Relaxed structures from a DFT study of B substituting for Si at the Σ3 (111)[1-10] symmetric tilt grain boundary in fluorite NiSi2

They can include metastable forms and reference structures, such as a clean host or a free molecule. Learned potentials proposed many of the starting structures, and made any amorphous part.

A periodic cell (BNi70Si139), relaxed in r2SCAN with the first 14 atoms held:
210
Lattice="9.5214 -3.2983 0 7.6171 6.5966 0 0 0 32.7343" pbc="T T T"
Si 1.904 0 1.201
Si 5.713 0 1.201
Si 9.521 0 1.201
Si 3.809 3.298 1.201
Si 7.617 3.298 1.201
Si 11.426 3.298 1.201
Si 15.234 3.298 1.201
Si 1.904 0 31.534
Si 5.713 0 31.534
Si 9.521 0 31.534
Si 3.809 3.298 31.534
Si 7.617 3.298 31.534
Si 11.426 3.298 31.534
Si 15.234 3.298 31.534
Ni 3.809 -1.098 2.084
Ni 7.616 -1.099 2.084
Ni 11.425 -1.098 2.084
Ni 5.711 2.201 2.08
Ni 9.521 2.199 2.08
Ni 13.329 2.201 2.083
Ni 7.619 5.499 2.08
Si 9.521 -2.197 2.661
Si 3.808 1.101 2.66
Si 7.615 1.101 2.658
Si 11.425 1.101 2.66
Si 5.714 4.401 2.658
Si 9.522 4.398 2.658
Si 13.33 4.399 2.664
Si 3.808 -1.106 4.314
Si 7.613 -1.103 4.315
Si 11.423 -1.104 4.314
Si 5.708 2.196 4.311
Si 9.52 2.191 4.311
Si 13.33 2.196 4.315
Si 7.619 5.496 4.311
Ni 9.519 -2.201 5.118
Ni 3.806 1.094 5.116
Ni 7.61 1.098 5.111
Ni 11.426 1.095 5.117
Ni 5.717 4.398 5.111
Ni 9.521 4.388 5.111
Ni 13.328 4.393 5.124
Si 1.901 -0.009 5.831
Si 5.71 -0.004 5.842
Si 9.516 0 5.832
Si 3.813 3.296 5.83
Si 7.616 3.295 5.84
Si 11.424 3.293 5.842
Si 15.234 3.295 5.843
Si 9.518 -2.204 7.423
Si 3.802 1.091 7.421
Si 7.605 1.095 7.419
Si 11.424 1.09 7.422
Si 5.717 4.396 7.418
Si 9.52 4.381 7.419
Si 13.326 4.39 7.431
Ni 1.898 -0.021 8.176
Ni 5.705 -0.006 8.195
Ni 9.508 0.002 8.176
Ni 3.82 3.295 8.174
Ni 7.615 3.291 8.195
Ni 11.424 3.284 8.197
Ni 15.235 3.293 8.197
Si 11.424 -1.107 8.905
Si 3.803 -1.111 8.961
Si 7.613 -1.103 8.961
Si 5.712 2.19 8.966
Si 9.519 2.192 8.967
Si 13.332 2.189 8.962
Si 7.614 5.489 8.967
Si 1.896 -0.011 10.541
Si 9.519 -0.007 10.541
Si 3.806 3.285 10.54
Si 7.613 3.288 10.548
Si 5.695 -0.007 10.552
Si 11.425 3.274 10.553
Si 15.239 3.297 10.553
Ni 11.421 -1.11 11.148
Ni 3.802 -1.117 11.262
Ni 7.607 -1.105 11.262
Ni 5.716 2.182 11.274
Ni 9.519 2.199 11.276
Ni 13.332 2.19 11.264
Ni 7.603 5.483 11.275
Si 13.326 4.388 12.045
Si 9.556 -2.182 12.066
Si 11.425 1.042 12.066
Si 3.762 1.11 12.066
Si 7.621 1.086 12.063
Si 5.703 4.382 12.064
Si 9.517 4.396 12.063
Si 3.797 -1.081 13.708
Si 7.643 -1.129 13.709
Si 5.678 2.178 13.721
Si 9.531 2.161 13.722
Si 13.295 2.159 13.711
Si 7.619 5.507 13.723
Ni 9.604 -2.168 14.305
Ni 11.413 0.981 14.304
Ni 3.716 1.138 14.304
Ni 7.609 1.073 14.296
Ni 5.697 4.387 14.297
Ni 9.524 4.387 14.296
Ni 13.323 4.381 14.271
B 11.417 -1.118 14.51
Si 5.684 -0.01 15.146
Si 11.424 3.263 15.146
Si 15.24 3.297 15.147
Si 1.901 0.026 15.177
Si 9.547 -0.039 15.176
Si 13.284 -0.033 15.176
Si 7.61 3.283 15.157
Si 1.899 -0.025 17.57
Si 5.702 -0.013 17.551
Si 9.507 -0.013 17.569
Si 3.809 3.287 17.569
Si 7.611 3.282 17.557
Si 11.418 3.276 17.551
Si 15.234 3.284 17.551
Ni 9.515 -2.217 18.44
Ni 3.803 1.081 18.441
Ni 7.605 1.082 18.442
Ni 11.419 1.081 18.44
Ni 5.71 4.384 18.442
Ni 9.518 4.374 18.442
Ni 13.323 4.379 18.428
Si 3.804 -1.12 19.015
Si 7.608 -1.119 19.015
Si 11.419 -1.118 19.017
Si 5.705 2.183 19.019
Si 9.513 2.178 19.019
Si 13.325 2.183 19.015
Si 7.614 5.478 19.019
Si 9.519 -2.21 20.671
Si 3.807 1.089 20.671
Si 7.613 1.089 20.672
Si 11.424 1.089 20.671
Si 5.712 4.388 20.672
Si 9.521 4.385 20.672
Si 13.328 4.387 20.663
Ni 3.808 -1.111 21.47
Ni 7.614 -1.111 21.47
Ni 11.424 -1.11 21.472
Ni 5.71 2.189 21.474
Ni 9.519 2.186 21.474
Ni 13.328 2.189 21.47
Ni 7.617 5.486 21.473
Si 1.904 -0.011 22.195
Si 5.711 -0.011 22.194
Si 9.519 -0.012 22.195
Si 3.806 3.289 22.195
Si 7.615 3.288 22.195
Si 11.424 3.288 22.194
Si 15.233 3.287 22.194
Si 3.807 -1.108 23.777
Si 7.615 -1.108 23.777
Si 11.424 -1.108 23.779
Si 5.71 2.191 23.779
Si 9.519 2.19 23.779
Si 13.328 2.191 23.777
Si 7.616 5.489 23.779
Ni 1.902 -0.008 24.546
Ni 5.71 -0.008 24.545
Ni 9.518 -0.009 24.546
Ni 3.805 3.291 24.546
Ni 7.614 3.29 24.546
Ni 11.422 3.29 24.545
Ni 15.231 3.29 24.545
Si 9.517 -2.208 25.313
Si 3.805 1.092 25.313
Si 7.613 1.091 25.314
Si 11.421 1.091 25.313
Si 5.708 4.389 25.313
Si 9.517 4.389 25.313
Si 13.326 4.389 25.313
Si 1.9 -0.006 26.897
Si 5.708 -0.006 26.897
Si 9.516 -0.007 26.897
Si 3.804 3.292 26.897
Si 7.612 3.292 26.898
Si 11.421 3.292 26.897
Si 15.229 3.292 26.897
Ni 9.517 -2.205 27.619
Ni 3.804 1.094 27.619
Ni 7.613 1.093 27.619
Ni 11.421 1.093 27.619
Ni 5.708 4.392 27.619
Ni 9.517 4.392 27.619
Ni 13.325 4.392 27.619
Si 3.804 -1.105 28.422
Si 7.613 -1.106 28.422
Si 11.421 -1.105 28.422
Si 5.708 2.193 28.422
Si 9.517 2.193 28.422
Si 13.325 2.193 28.422
Si 7.612 5.491 28.422
Si 9.521 -2.197 30.075
Si 3.808 1.101 30.075
Si 7.617 1.101 30.075
Si 11.425 1.101 30.075
Si 5.713 4.4 30.075
Si 9.521 4.4 30.075
Si 13.33 4.4 30.075
Ni 3.809 -1.098 30.652
Ni 7.617 -1.098 30.652
Ni 11.425 -1.098 30.652
Ni 5.713 2.2 30.652
Ni 9.521 2.201 30.652
Ni 13.33 2.2 30.652
Ni 7.617 5.499 30.652

A periodic cell (BNi70Si139), relaxed in r2SCAN with the first 14 atoms held:
210
Lattice="9.5214 -3.2983 0 7.6171 6.5966 0 0 0 32.7343" pbc="T T T"
Si 1.904 0 1.201
Si 5.713 0 1.201
Si 9.521 0 1.201
Si 3.809 3.298 1.201
Si 7.617 3.298 1.201
Si 11.426 3.298 1.201
Si 15.234 3.298 1.201
Si 1.904 0 31.534
Si 5.713 0 31.534
Si 9.521 0 31.534
Si 3.809 3.298 31.534
Si 7.617 3.298 31.534
Si 11.426 3.298 31.534
Si 15.234 3.298 31.534
Ni 3.809 -1.099 2.091
Ni 7.617 -1.097 2.092
Ni 11.426 -1.097 2.091
Ni 5.714 2.2 2.092
Ni 9.521 2.2 2.092
Ni 13.33 2.2 2.091
Ni 7.617 5.499 2.091
Si 9.522 -2.196 2.672
Si 3.809 1.101 2.671
Si 7.618 1.101 2.675
Si 11.426 1.102 2.672
Si 5.713 4.399 2.672
Si 9.521 4.399 2.672
Si 13.331 4.399 2.672
Si 3.807 -1.106 4.325
Si 7.616 -1.103 4.326
Si 11.425 -1.103 4.325
Si 5.712 2.193 4.326
Si 9.518 2.194 4.326
Si 13.328 2.194 4.325
Si 7.614 5.493 4.325
Ni 9.522 -2.202 5.132
Ni 3.808 1.093 5.132
Ni 7.616 1.095 5.142
Ni 11.424 1.096 5.134
Ni 5.711 4.392 5.135
Ni 9.518 4.393 5.132
Ni 13.33 4.393 5.134
Si 1.903 -0.005 5.859
Si 5.711 -0.006 5.863
Si 9.522 -0.005 5.863
Si 3.806 3.292 5.858
Si 7.615 3.295 5.863
Si 11.423 3.295 5.858
Si 15.235 3.293 5.858
Si 9.521 -2.204 7.441
Si 3.806 1.088 7.441
Si 11.422 1.095 7.443
Si 5.707 4.388 7.443
Si 9.515 4.391 7.441
Si 13.33 4.389 7.443
Si 7.614 1.092 7.45
Ni 1.902 -0.008 8.213
Ni 5.71 -0.012 8.223
Ni 9.524 -0.006 8.223
Ni 3.801 3.286 8.214
Ni 7.612 3.293 8.223
Ni 11.423 3.297 8.214
Ni 15.239 3.288 8.214
Si 3.803 -1.104 8.998
Si 7.62 -1.11 8.985
Si 11.424 -1.113 8.998
Si 5.707 2.189 8.984
Si 9.521 2.196 8.985
Si 13.329 2.191 8.97
Si 7.621 5.492 8.998
Si 1.902 -0.011 10.571
Si 5.708 -0.017 10.576
Si 9.525 -0.01 10.576
Si 3.799 3.28 10.568
Si 7.611 3.292 10.576
Si 11.42 3.296 10.568
Si 15.241 3.285 10.567
Ni 3.796 -1.104 11.32
Ni 7.625 -1.117 11.295
Ni 11.422 -1.122 11.319
Ni 5.699 2.182 11.294
Ni 9.519 2.201 11.295
Ni 13.327 2.188 11.268
Ni 7.625 5.491 11.32
Si 9.521 -2.212 12.127
Si 3.803 1.087 12.126
Si 7.615 1.088 12.069
Si 11.425 1.087 12.074
Si 5.711 4.388 12.075
Si 9.52 4.39 12.128
Si 13.326 4.386 12.075
Si 7.632 -1.131 13.748
Si 5.686 2.171 13.748
Si 9.518 2.205 13.749
Si 13.324 2.181 13.71
Si 11.42 -1.171 13.816
Si 3.758 -1.09 13.816
Si 7.657 5.504 13.816
Ni 7.612 1.082 14.293
Ni 11.42 1.079 14.294
Ni 5.71 4.381 14.295
Ni 13.323 4.382 14.295
Ni 9.541 -2.232 14.377
Ni 3.778 1.069 14.376
Ni 9.518 4.409 14.378
B 1.902 -0.011 15.018
Si 5.726 -0.027 15.173
Si 9.517 0.006 15.172
Si 13.325 0.008 15.173
Si 7.593 3.272 15.173
Si 11.443 3.269 15.174
Si 15.208 3.269 15.173
Si 1.902 -0.014 17.187
Si 5.72 -0.023 17.55
Si 9.52 -0.004 17.551
Si 13.324 -0.002 17.55
Si 7.602 3.277 17.55
Si 11.435 3.279 17.551
Si 15.221 3.273 17.551
Ni 9.537 -2.228 18.349
Ni 3.787 1.072 18.348
Ni 9.519 4.403 18.349
Ni 7.615 1.082 18.428
Ni 11.421 1.084 18.427
Ni 5.709 4.378 18.428
Ni 13.329 4.382 18.428
Si 3.786 -1.104 18.946
Si 11.422 -1.14 18.945
Si 7.634 5.491 18.947
Si 7.634 -1.127 18.983
Si 5.692 2.17 18.982
Si 9.518 2.203 18.983
Si 13.327 2.182 19.014
Si 9.535 -2.217 20.599
Si 3.796 1.083 20.598
Si 9.523 4.403 20.599
Si 7.619 1.09 20.654
Si 11.427 1.089 20.653
Si 5.716 4.389 20.653
Si 13.33 4.39 20.653
Ni 3.807 -1.107 21.433
Ni 7.631 -1.115 21.433
Ni 11.426 -1.112 21.432
Ni 5.702 2.181 21.433
Ni 9.521 2.204 21.433
Ni 7.621 5.489 21.434
Ni 13.331 2.189 21.457
Si 1.905 -0.009 22.158
Si 5.715 -0.015 22.157
Si 9.527 -0.005 22.157
Si 3.806 3.283 22.166
Si 7.613 3.291 22.157
Si 11.424 3.295 22.166
Si 15.242 3.288 22.166
Si 3.807 -1.106 23.744
Si 7.622 -1.109 23.746
Si 11.426 -1.109 23.744
Si 5.708 2.189 23.745
Si 9.521 2.196 23.745
Si 7.619 5.491 23.745
Si 13.33 2.191 23.759
Ni 1.904 -0.007 24.519
Ni 5.714 -0.011 24.514
Ni 9.523 -0.003 24.514
Ni 3.806 3.288 24.522
Ni 7.612 3.29 24.513
Ni 11.423 3.294 24.522
Ni 15.236 3.29 24.522
Si 9.521 -2.204 25.29
Si 3.808 1.089 25.29
Si 7.615 1.092 25.287
Si 11.424 1.093 25.291
Si 5.71 4.389 25.291
Si 9.516 4.391 25.29
Si 13.329 4.389 25.291
Si 1.901 -0.006 26.877
Si 5.71 -0.007 26.873
Si 9.519 -0.005 26.873
Si 3.805 3.291 26.877
Si 7.613 3.292 26.873
Si 11.422 3.293 26.878
Si 15.233 3.293 26.877
Ni 9.52 -2.202 27.599
Ni 3.807 1.092 27.599
Ni 7.614 1.094 27.597
Ni 11.423 1.094 27.601
Ni 5.709 4.391 27.601
Ni 9.516 4.392 27.599
Ni 13.328 4.392 27.601
Si 3.804 -1.107 28.409
Si 7.614 -1.105 28.408
Si 11.424 -1.105 28.409
Si 5.71 2.192 28.409
Si 9.517 2.193 28.408
Si 13.327 2.193 28.409
Si 7.613 5.493 28.409
Si 9.521 -2.197 30.063
Si 3.809 1.101 30.063
Si 7.617 1.101 30.061
Si 11.425 1.101 30.063
Si 5.713 4.399 30.063
Si 9.521 4.4 30.063
Si 13.33 4.4 30.063
Ni 3.808 -1.098 30.643
Ni 7.617 -1.097 30.642
Ni 11.426 -1.098 30.643
Ni 5.713 2.2 30.643
Ni 9.521 2.2 30.643
Ni 13.33 2.2 30.643
Ni 7.617 5.499 30.643

A slab (BNi70Si139), relaxed in r2SCAN with the first 14 atoms held:
210
Lattice="9.5214 -3.2983 0 7.6171 6.5966 0 0 0 43.03" pbc="T T F"
Si 1.901 0.006 20.323
Si 5.709 0.006 20.323
Si 9.518 0.006 20.323
Si 13.326 0.006 20.323
Si 7.613 3.304 20.323
Si 11.422 3.304 20.323
Si 15.231 3.304 20.323
Si 1.901 0.006 22.709
Si 5.709 0.006 22.709
Si 9.518 0.006 22.709
Si 13.326 0.006 22.709
Si 7.613 3.304 22.709
Si 11.422 3.304 22.709
Si 15.231 3.304 22.709
Si 1.923 0.018 6.489
Si 5.731 0.018 6.489
Si 9.54 0.018 6.489
Si 13.348 0.018 6.489
Si 7.635 3.316 6.489
Si 11.444 3.316 6.489
Si 15.252 3.316 6.489
Ni 9.538 -2.18 7.196
Ni 3.825 1.118 7.196
Ni 7.634 1.118 7.196
Ni 11.443 1.118 7.196
Ni 5.73 4.417 7.196
Ni 9.538 4.417 7.196
Ni 13.347 4.417 7.196
Si 3.826 -1.08 7.888
Si 7.634 -1.08 7.888
Si 11.443 -1.08 7.888
Si 5.73 2.218 7.888
Si 9.539 2.218 7.888
Si 13.347 2.218 7.888
Si 7.634 5.517 7.888
Si 9.536 -2.184 9.477
Si 3.823 1.114 9.477
Si 7.631 1.114 9.477
Si 11.44 1.114 9.477
Si 5.727 4.413 9.477
Si 9.536 4.413 9.477
Si 13.344 4.413 9.477
Ni 3.823 -1.085 10.259
Ni 7.631 -1.085 10.259
Ni 11.44 -1.085 10.259
Ni 5.727 2.213 10.259
Ni 9.535 2.214 10.259
Ni 13.344 2.214 10.259
Ni 7.631 5.512 10.259
Si 1.917 0.014 11.029
Si 5.726 0.014 11.029
Si 9.534 0.014 11.029
Si 13.343 0.014 11.029
Si 7.63 3.313 11.029
Si 11.439 3.313 11.029
Si 15.247 3.313 11.029
Si 3.816 -1.088 12.582
Si 7.624 -1.088 12.582
Si 11.433 -1.088 12.582
Si 5.72 2.211 12.582
Si 9.528 2.211 12.582
Si 13.337 2.211 12.582
Si 7.624 5.509 12.582
Ni 1.911 0.013 13.36
Ni 5.72 0.013 13.36
Ni 9.528 0.013 13.361
Ni 13.337 0.013 13.36
Ni 7.624 3.311 13.36
Ni 11.432 3.311 13.36
Ni 15.241 3.311 13.36
Si 9.527 -2.186 14.131
Si 3.815 1.112 14.131
Si 7.623 1.112 14.131
Si 11.432 1.112 14.131
Si 5.719 4.41 14.131
Si 9.527 4.41 14.131
Si 13.336 4.41 14.131
Si 1.904 0.009 15.705
Si 5.713 0.009 15.705
Si 9.521 0.009 15.705
Si 13.33 0.009 15.705
Si 7.617 3.307 15.705
Si 11.425 3.307 15.705
Si 15.234 3.307 15.705
Ni 9.52 -2.19 16.434
Ni 3.807 1.108 16.434
Ni 7.616 1.108 16.434
Ni 11.425 1.108 16.434
Ni 5.712 4.406 16.434
Ni 9.52 4.406 16.434
Ni 13.329 4.406 16.434
Si 3.808 -1.09 17.224
Si 7.616 -1.09 17.224
Si 11.425 -1.09 17.224
Si 5.712 2.208 17.224
Si 9.521 2.208 17.224
Si 13.329 2.208 17.223
Si 7.616 5.506 17.224
Si 9.519 -2.195 18.884
Si 3.805 1.103 18.884
Si 7.614 1.103 18.884
Si 11.423 1.103 18.884
Si 5.71 4.401 18.884
Si 9.518 4.401 18.884
Si 13.327 4.401 18.884
Ni 3.806 -1.096 19.449
Ni 7.615 -1.095 19.449
Ni 11.423 -1.095 19.449
Ni 5.71 2.203 19.449
Ni 9.519 2.203 19.449
Ni 13.327 2.203 19.449
Ni 7.614 5.501 19.449
Ni 3.806 -1.096 23.584
Ni 7.615 -1.096 23.583
Ni 11.423 -1.096 23.584
Ni 5.709 2.202 23.584
Ni 9.519 2.203 23.584
Ni 13.328 2.203 23.583
Ni 7.615 5.501 23.584
Si 9.519 -2.196 24.149
Si 3.806 1.102 24.149
Si 7.614 1.103 24.146
Si 11.423 1.103 24.148
Si 5.71 4.401 24.148
Si 9.519 4.401 24.149
Si 13.327 4.401 24.147
Si 3.806 -1.09 25.809
Si 7.616 -1.091 25.809
Si 11.424 -1.091 25.809
Si 5.71 2.208 25.809
Si 9.52 2.209 25.809
Si 13.328 2.208 25.808
Si 7.616 5.507 25.809
Ni 9.52 -2.19 26.602
Ni 3.806 1.108 26.602
Ni 7.615 1.108 26.595
Ni 11.424 1.108 26.599
Ni 5.711 4.407 26.599
Ni 9.519 4.407 26.602
Ni 13.327 4.406 26.598
Si 1.903 0.009 27.329
Si 5.713 0.009 27.325
Si 9.52 0.01 27.325
Si 13.329 0.009 27.326
Si 7.615 3.306 27.325
Si 11.424 3.307 27.326
Si 15.233 3.308 27.326
Si 9.525 -2.186 28.904
Si 3.813 1.111 28.904
Si 7.621 1.112 28.898
Si 11.431 1.111 28.901
Si 5.717 4.411 28.901
Si 9.524 4.41 28.904
Si 13.332 4.409 28.901
Ni 1.909 0.012 29.677
Ni 5.721 0.011 29.668
Ni 9.526 0.015 29.668
Ni 13.337 0.012 29.671
Ni 7.619 3.309 29.668
Ni 11.429 3.308 29.67
Ni 15.237 3.312 29.67
Si 3.817 -1.09 30.446
Si 7.624 -1.087 30.45
Si 11.43 -1.084 30.447
Si 9.524 2.211 30.45
Si 13.335 2.21 30.449
Si 7.619 5.506 30.447
Si 5.718 2.207 30.45
Si 1.914 0.013 32.009
Si 5.727 0.011 32.002
Si 9.531 0.018 32.002
Si 13.341 0.015 32.005
Si 7.623 3.309 32.002
Si 11.437 3.31 32.004
Si 15.242 3.312 32.004
Ni 3.826 -1.088 32.764
Ni 7.631 -1.084 32.77
Ni 11.436 -1.079 32.765
Ni 5.724 2.209 32.77
Ni 9.529 2.214 32.77
Ni 13.341 2.213 32.767
Ni 7.622 5.507 32.765
Si 9.533 -2.186 33.536
Si 3.818 1.113 33.535
Si 9.533 4.413 33.535
Si 7.628 1.113 33.565
Si 11.435 1.115 33.557
Si 5.723 4.409 33.557
Si 13.343 4.412 33.556
Si 3.809 -1.069 35.161
Si 7.655 -1.088 35.154
Si 11.434 -1.096 35.162
Si 5.706 2.2 35.154
Si 9.528 2.244 35.154
Si 13.343 2.218 35.151
Si 7.646 5.521 35.162
Ni 9.601 -2.223 35.797
Ni 3.75 1.081 35.797
Ni 7.629 1.118 35.848
Ni 11.426 1.132 35.829
Ni 5.719 4.398 35.83
Ni 13.36 4.42 35.829
Ni 9.537 4.495 35.796
B 1.918 0.016 35.988
Si 5.694 0.025 36.55
Si 3.8 3.288 36.546
Si 11.425 3.346 36.544
Si 15.281 3.31 36.545
Si 9.543 -0.014 36.55
Si 7.652 3.339 36.55

A slab (BNi70Si139), relaxed in r2SCAN with the first 14 atoms held:
210
Lattice="9.5214 -3.2983 0 7.6171 6.5966 0 0 0 43.03" pbc="T T F"
Si 1.901 0.006 20.323
Si 5.709 0.006 20.323
Si 9.518 0.006 20.323
Si 13.326 0.006 20.323
Si 7.613 3.304 20.323
Si 11.422 3.304 20.323
Si 15.231 3.304 20.323
Si 1.901 0.006 22.709
Si 5.709 0.006 22.709
Si 9.518 0.006 22.709
Si 13.326 0.006 22.709
Si 7.613 3.304 22.709
Si 11.422 3.304 22.709
Si 15.231 3.304 22.709
Si 1.921 0.017 6.489
Si 5.729 0.017 6.489
Si 9.538 0.017 6.489
Si 13.347 0.017 6.489
Si 7.634 3.315 6.489
Si 11.442 3.315 6.489
Si 15.251 3.315 6.489
Ni 9.537 -2.181 7.196
Ni 3.824 1.118 7.196
Ni 7.632 1.118 7.196
Ni 11.441 1.118 7.196
Ni 5.728 4.416 7.196
Ni 9.537 4.416 7.196
Ni 13.345 4.416 7.196
Si 3.824 -1.08 7.888
Si 7.633 -1.081 7.888
Si 11.441 -1.081 7.888
Si 5.728 2.218 7.888
Si 9.537 2.218 7.888
Si 13.345 2.218 7.888
Si 7.633 5.516 7.888
Si 9.534 -2.185 9.477
Si 3.821 1.114 9.476
Si 7.63 1.114 9.477
Si 11.439 1.114 9.477
Si 5.726 4.412 9.476
Si 9.534 4.412 9.477
Si 13.343 4.412 9.477
Ni 3.821 -1.085 10.258
Ni 7.63 -1.085 10.258
Ni 11.438 -1.085 10.258
Ni 5.726 2.213 10.258
Ni 9.534 2.213 10.258
Ni 13.343 2.213 10.258
Ni 7.63 5.511 10.258
Si 1.916 0.014 11.029
Si 5.724 0.014 11.029
Si 9.533 0.014 11.029
Si 13.341 0.014 11.029
Si 7.629 3.312 11.029
Si 11.437 3.312 11.029
Si 15.246 3.312 11.029
Si 3.815 -1.088 12.582
Si 7.623 -1.088 12.582
Si 11.432 -1.088 12.582
Si 5.719 2.21 12.582
Si 9.527 2.21 12.582
Si 13.336 2.21 12.582
Si 7.623 5.508 12.582
Ni 1.91 0.012 13.36
Ni 5.719 0.012 13.36
Ni 9.527 0.012 13.36
Ni 13.336 0.012 13.36
Ni 7.623 3.31 13.36
Ni 11.432 3.31 13.36
Ni 15.24 3.31 13.36
Si 9.526 -2.187 14.131
Si 3.813 1.111 14.131
Si 7.622 1.112 14.131
Si 11.431 1.111 14.131
Si 5.718 4.41 14.131
Si 9.526 4.41 14.131
Si 13.335 4.41 14.131
Si 1.903 0.008 15.705
Si 5.712 0.009 15.705
Si 9.52 0.009 15.705
Si 13.329 0.009 15.705
Si 7.616 3.307 15.705
Si 11.425 3.307 15.705
Si 15.233 3.307 15.705
Ni 9.52 -2.19 16.434
Ni 3.807 1.108 16.434
Ni 7.615 1.108 16.434
Ni 11.424 1.108 16.434
Ni 5.711 4.406 16.434
Ni 9.52 4.406 16.434
Ni 13.328 4.406 16.434
Si 3.807 -1.09 17.224
Si 7.616 -1.09 17.224
Si 11.424 -1.09 17.224
Si 5.711 2.208 17.224
Si 9.52 2.208 17.224
Si 13.329 2.208 17.224
Si 7.616 5.506 17.224
Si 9.518 -2.195 18.884
Si 3.805 1.103 18.884
Si 7.614 1.103 18.884
Si 11.422 1.103 18.884
Si 5.71 4.401 18.884
Si 9.518 4.401 18.884
Si 13.327 4.401 18.884
Ni 3.806 -1.096 19.449
Ni 7.614 -1.095 19.449
Ni 11.423 -1.095 19.449
Ni 5.71 2.203 19.449
Ni 9.518 2.203 19.449
Ni 13.327 2.203 19.449
Ni 7.614 5.501 19.449
Ni 3.806 -1.095 23.584
Ni 7.615 -1.096 23.585
Ni 11.423 -1.096 23.584
Ni 5.71 2.203 23.584
Ni 9.519 2.203 23.585
Ni 13.328 2.203 23.585
Ni 7.615 5.501 23.585
Si 9.519 -2.196 24.149
Si 3.806 1.103 24.149
Si 7.614 1.103 24.148
Si 11.423 1.102 24.148
Si 5.71 4.401 24.149
Si 9.519 4.401 24.148
Si 13.327 4.401 24.149
Si 3.807 -1.089 25.81
Si 7.616 -1.09 25.81
Si 11.424 -1.09 25.81
Si 5.71 2.208 25.81
Si 9.519 2.208 25.811
Si 13.328 2.209 25.81
Si 7.614 5.506 25.81
Ni 9.52 -2.191 26.602
Ni 3.806 1.108 26.602
Ni 7.614 1.108 26.6
Ni 11.424 1.107 26.6
Ni 5.709 4.406 26.602
Ni 9.519 4.408 26.6
Ni 13.328 4.408 26.602
Si 1.903 0.009 27.329
Si 5.711 0.009 27.329
Si 9.52 0.009 27.325
Si 13.328 0.009 27.329
Si 7.615 3.307 27.325
Si 11.424 3.307 27.325
Si 15.233 3.307 27.327
Si 9.525 -2.187 28.905
Si 3.812 1.111 28.904
Si 7.618 1.111 28.903
Si 11.431 1.109 28.903
Si 5.715 4.41 28.905
Si 9.525 4.412 28.903
Si 13.333 4.411 28.905
Ni 1.91 0.013 29.677
Ni 5.715 0.013 29.677
Ni 9.525 0.012 29.665
Ni 13.334 0.01 29.677
Ni 7.621 3.311 29.666
Ni 11.43 3.309 29.666
Ni 15.238 3.31 29.668
Si 3.814 -1.087 30.447
Si 7.615 -1.084 30.45
Si 11.431 -1.09 30.448
Si 5.715 2.209 30.448
Si 9.525 2.21 30.444
Si 13.333 2.202 30.45
Si 7.628 5.511 30.45
Si 1.957 0.036 32.031
Si 5.681 0.039 32.03
Si 9.545 0.006 31.996
Si 3.817 3.263 32.03
Si 7.613 3.303 31.996
Si 11.435 3.327 31.996
Si 15.244 3.311 31.996
Ni 3.822 -1.05 32.759
Ni 7.631 -1.082 32.761
Ni 11.467 -1.106 32.761
Ni 5.69 2.195 32.761
Ni 9.531 2.212 32.762
Ni 13.336 2.213 32.761
Ni 7.629 5.506 32.762
B 3.818 1.108 33.41
Si 9.545 -2.187 33.537
Si 7.614 1.115 33.537
Si 11.441 1.101 33.536
Si 5.715 4.401 33.537
Si 9.54 4.421 33.536
Si 13.336 4.423 33.535
Si 3.821 -1.076 35.073
Si 7.63 -1.081 35.13
Si 11.44 -1.081 35.075
Si 5.723 2.217 35.076
Si 9.534 2.218 35.127
Si 13.343 2.219 35.13
Si 7.629 5.517 35.13
Ni 3.821 1.118 35.598
Ni 9.534 -2.176 35.816
Ni 7.629 1.121 35.815
Ni 11.436 1.117 35.814
Ni 5.728 4.414 35.816
Ni 9.536 4.416 35.815
Ni 13.338 4.416 35.814
Si 1.95 0.035 36.453
Si 5.695 0.036 36.453
Si 9.54 0.016 36.514
Si 3.821 3.279 36.453
Si 7.626 3.312 36.514
Si 11.438 3.322 36.513
Si 15.247 3.316 36.527
